DFT results

Formula; Symmetry; System; Method; Remark; Highest-frequency Γ mode without LO–TO splitting [1/cm]
MgCsSb; P4/nmm; -; PET-OMAD-S (machine-learned potential); without LO-TO splitting; 248
ZrHf2S3Se3; P3m1; at 1 GPa; rVV10; without LO-TO splitting; 314